Computed values

[DFT (r2SCAN)] CaMgZn2Ga2 (space group P-3m1): ε1 at 633 nm = 3.8, imaginary part of the dielectric constant at a wavelength of 633 nm = 26